{"formula": "F-modified Si(100) (13.5 F nm⁻² added to the bare p(2×2) buckled-dimer reconstruction)", "case": "one impact of a neutral 15 eV Ar atom, perpendicular incidence, aimed 0.1 Å off the highest Si atom, path 1.30 Å from F (0.8 Å above the top) and 1.50 Å from F (0.6 Å above the top), substrate at 0 K, depths from the host's highest atom, positive downward, negative above", "xc": "r2SCAN molecular dynamics", "remark": "the total energy wasn't well conserved; one trajectory, not a mean", "E_k(slab) after 75.4 fs [eV]": 4.79, "E_k(slab) after 96.4 fs [eV]": 5.00, "E_k(slab) after 117.4 fs [eV]": 4.96, "E_k(slab) after 158.2 fs [eV]": 4.61, "E_k(slab) after 280.3 fs [eV]": 5.74}
{"formula": "restructured amorphous Si₃N₄ with fluorine and NH", "case": "one impact of a neutral 25 eV H atom, normal-incidence trajectory, lateral offset 1.77 Å from H (0.7 Å above top) and 1.30 Å from N (at top), T = 0 K, depths from the top host atom (positive into the slab)", "xc": "r2SCAN molecular dynamics", "remark": "the total energy wasn't well conserved; one trajectory, not a mean; a learned potential made the glass", "E_k(slab) after 5.7 fs [eV]": 0.34, "E_k(slab) after 6.2 fs [eV]": 0.76, "E_k(slab) after 18 fs [eV]": 0.68, "E_k(slab) after 31 fs [eV]": 0.99, "E_k(slab) after 44.4 fs [eV]": 1.80, "E_k(slab) after 58.4 fs [eV]": 3.25}